First-principles data

At the r2SCAN+rVV10 level, cadmium chloride hydroxide (Cd(OH)Cl) [P63mc, #186] shows an average Bader charge of Cd of 1.31 e, an average Bader charge of O of -1.22 e, an average Bader charge of H of 0.59 e and an average Bader charge of Cl of -0.68 e.
According to r2SCAN+rVV10, potassium diiodoaurate(I) (KAuI2) [R-3m, #166] has an electric field gradient Vzz at K of 0.45 ×10²¹ V/m², an EFG asymmetry parameter η at the K site of 0.00, a modulus of the potassium nuclear quadrupole coupling e²Qq/h of 0.650 MHz, a highest nuclear quadrupole resonance frequency of potassium of 0.325 MHz, an electric field gradient Vzz at I of 48.3 ×10²¹ V/m² and an EFG asymmetry parameter η at the I site of 0.00.
According to r2SCAN+rVV10, C10H10Cl2N2OS [P-1] has an atomic volume of 10.8 Å^3/atom.
According to r2SCAN meta-GGA, Ca3LaIn4 [R-3m, #166] has an atomic volume of 29.1 Å^3/atom.